[HSE06] (11-20)-oriented CsRbHCl surface in R3m, film 6.8 angstroms in thickness: electron affinity = 0.8 eV
[PET-MAD-S 1.6 (machine-learned potential)] ordered InP0.25As0.75 in Pmn2_1: elastic Debye temperature = 239.5 K
[r2SCAN] MnBiS2Cl in Pnma (remark: not the ground state): largest spin moment on one atom = 4.513 μB
[PBE0] NaFeSe2O8 in C2/m: net spin moment of the cell = 15 μB, largest spin moment on one atom = 4.191 μB
[PBEsol] Nb8V2Mo, thin film exposing the (100) face, thickness: approx. 8 Å, indexing: ordered cell: density of states within about 0.2 eV of the Fermi level = 1.344 states/eV per atom
[SevenNet-l3i5+D3(BJ) (machine-learned potential)] ordered Zr0.2Ti0.8S2 in P-3m1, neutral S on the Ti site (site 2 of 2), pure-element reservoirs, 45-atom supercell: defect formation energy = 5.3 eV
[HSEsol] Y2ScAs2 in P4/mbm: density of states within about 0.4 eV of the Fermi level = 0.573 states/eV per atom
[PET-MAD-S 1.6 (machine-learned potential)] (010)-oriented ordered Sn0.5Ge0.5Se0.5Te0.5 surface in R3m, film 4.2 angstroms in thickness: surface energy = 0.2 J/m2
[PET-OMat-S+D3(BJ) (machine-learned potential)] Ge3N4 in I4_1/amd, Ru substituting for Ge (6-fold site), substitution level 1/12: substitution energy = 2.1 eV
[LDA] CaO, Si substituting for O, substitution level 1/16: net spin moment of the cell = 1.998 μB, largest spin moment on one atom = 0.474 μB
[HSE12s+SOC] (010)-oriented Ba2CaMoO6 surface in C2/m, film 11.7 angstroms in thickness: calculated band gap = 3.6 eV
[r²SCAN-L] wurtzite-derived ZnSiN2, Sn substituting for Si, substitution level 1/8: calculated widest gap near the Fermi level = 3.026 eV, calculated gap between filled and empty levels = 3.026 eV